Simulation summary

Formula; Symmetry; Functional; Plasma frequency [eV]; rms band velocity at the Fermi level [×10⁵ m/s]; Interconnect figure of merit ρλ [×10⁻¹⁶ Ω m²]; ħω_p,min [eV]; Maximum plasma energy ħω_p [eV]; ρ0λ along the best axis [×10⁻¹⁶ Ω m²]
Cl5Eu2; C2/c, monoclinic; r2SCAN+rVV10; 0.20; 0.13; 181; 0.17; 0.23; 140